Computed values

crystal & space group & system & functional & remark & result \\
\hline
Cr3Hf4 & I4/mmm & - & r²SCAN & - & ΔE_f 0.26 eV per atom \\
tetragonal VOF & P4_12_12 & - & HSE06 & - & calculated E_g 2.47 eV \\
trigonal TiSnTaS6 & P3m1 & - & HSE06+D3(BJ) & - & ΔE_f -1.12 eV per atom \\
Mn3Co4Pt & P-4m2 & +1.5% shear strain between [100] and [001] & PBEsol & doubtful: a reported test of magnetic order or of stability may not show what is said of it & magnetic moment per atom 0.26 μB per atom \\